First-principles data

1. alpha-SnS in Pnma, -0.8% (001) biaxial strain: PBEsol (remark: doubtful: it relaxed to a cell whose proportions differ from the given one's by over 8%) hole mass (harmonic mean over directions) 0.233 m_e, energy relative to the unstrained cell 0.561 meV/atom, mean in-plane stress, positive in tension -0.446 GPa [expt.: unstrained SnS (orthorhombic, Pnma): hole mass 0.95 m_e (density-of-states)]
2. trigonal Co₂PbF₆ in P3̄1m: MS-PBEl (remark: doubtful) hole mass (harmonic mean over directions) 3.378 m_e
3. tetragonal Al₂MgGeN₄ in I4̄2m: SG4 (remark: doubtful) hole mass (harmonic mean over directions) 0.700 m_e
4. orthorhombic perovskite TiBaO₃, strained +1.8% in shear between [001] and [010]: HSE06 (remark: doubtful) hole mass (harmonic mean over directions) 1.224 m_e
5. trigonal Hf₂CN₄ in P3̄m1, +1% (0001) biaxial strain: SCAN+rVV10 hole mass (harmonic mean over directions) 1.196 m_e, energy relative to the unstrained cell 2.169 meV/atom, mean in-plane stress, positive in tension 3.202 GPa
6. tetragonal AuSrTeF in P4/nmm: PBEsol hole mass (harmonic mean over directions) 0.321 m_e
7. trigonal AgRuF₆ in P3̄1c, under an applied pressure of 10 GPa: r2SCAN (remark: doubtful) hole mass (harmonic mean over directions) 1.530 m_e
8. wolframite-type InVO4 in P2/c, +0.8% biaxial strain in the (001) plane: r2SCAN hole mass (harmonic mean over directions) 1.270 m_e, energy relative to the unstrained cell 1.052 meV/atom, mean in-plane stress, positive in tension 2.197 GPa